First-principles data

[rev-vdW-DF2] MoSe2 [P2_1/m, No. 11], (001) biaxial strain, ε = -3.6%: density of states within about 0.2 eV of the Fermi level = 0.329 states/eV per atom, energy relative to the unstrained cell = 34.55 meV/atom, mean in-plane stress, positive in tension = -7.215 GPa
[HSE06] Ga2SeS [P2/m, No. 10]: theoretical band gap = 2.21 eV
[PET-OMat-S (machine-learned potential)] AuAlMn2 [P4/mmm, No. 123]: shear modulus (Hill average) = 58.08 GPa, Young's modulus (Hill average) = 151.6 GPa, elastic constant C11 = 180.3 GPa, elastic constant C12 = 106.8 GPa, elastic constant C13 = 98.03 GPa, elastic constant C33 = 204.0 GPa
[HSE06] Au2Yb [P6/mmm, No. 191] (remark: 4f levels left out): theoretical band gap = 0.00 eV
[HSE06] Zn2Hg5Se3Te4 [R3m, No. 160]: theoretical band gap = 0.00 eV
[vdW-DF2] Ni5Mn2Si [Pbam, No. 55]: density of states within about 0.4 eV of the Fermi level = 0.678 states/eV per atom, spin polarisation near the Fermi level = -20.42 %, largest spin moment on one atom = 3.305 μB
[PET-OMat-S (machine-learned potential)] GaFe [Pm-3m, No. 221] (remark: without LO-TO splitting): highest zone-center phonon frequency = 251 cm-1
[r²SCAN] CaSrNaKI6 [R3, No. 146]: theoretical smallest direct gap = 4.701 eV
[PET-OMAD-S (machine-learned potential)] Sc4CSeS2 [Fmmm, No. 69]: volume = 16.6 Å³/atom
[SevenNet-0 (machine-learned potential)] BiLi2TlCl6 [R-3, No. 148]: volume = 29.8 Å³/atom
[GGA-PBEsol] Sc6O [P-31m, No. 162]: formation energy = -0.88 eV/atom
[GGA-PBEsol] Sc4Ru3Pd [Cmmm]: density of states within about 0.4 eV of the Fermi level = 0.592 states/eV per atom
[rev-vdW-DF2] MoZrHfSe6 [P312, No. 149]: net magnetic moment = 0.14 μB/atom
[PET-OMat-S (machine-learned potential)] Fe4CuV5 [P4/mmm, No. 123] (remark: doubtful: it relaxed to a cell whose proportions differ from the given one's by over 8%): formation energy = -0.06 eV/atom
[PET-OMat-S (machine-learned potential)] RePd5Pb [P4/mmm]: volume = 17.7 Å³/atom
[GGA-PBEsol] Ni4CuCo3 [Cm, No. 8]: density of states within about 0.2 eV of the Fermi level = 1.139 states/eV per atom, spin polarisation near the Fermi level = -71.26 %, largest spin moment on one atom = 1.725 μB